Simulation summary

Task: estimate the optB88-vdW//rev-vdW-DF2 result for Al–acac bond scission in Al(acac)(CH3)2* yielding Al(CH3)2* + acac* on Rh(100) (acac: acetylacetonate) (remark: this method puts whole depositions too far uphill).
Answer: reaction energy at infinite separation of the adsorbed species 0.85 eV